Calculated properties

* In8PdLa2 (P4/mmm): DFT (r2SCAN) net magnetization 0.00 μB per atom
* OsCaSiO5 (C2/c): DFT (r2SCAN) calculated smallest direct band-gap energy Eg,dir 0.58 eV
* Cs4Ba3Mg10P10 (Amm2): LAK atomic volume 27.5 A^3/atom
* sulvanite copper niobium sulfide (P-43m): HSEsol calculated smallest direct band-gap energy Eg,dir 3.17 eV, crystallographic density Dx 4.17 g/cm³, formation energy with respect to competing phases -58 meV per atom